Calculated properties

compound	space group	case	method	mean density of states in a window of roughly ±0.2 eV centred on E_F [states/eV per atom]	average v_F [10⁵ m/s]	strain energy [meV atom⁻¹]	average in-plane stress (tensile positive) [GPa]
YbPt	Pm-3m	+2.4% biaxial strain in the (111) plane	DFT-HSE06	0.398	1.936	10.58	3.159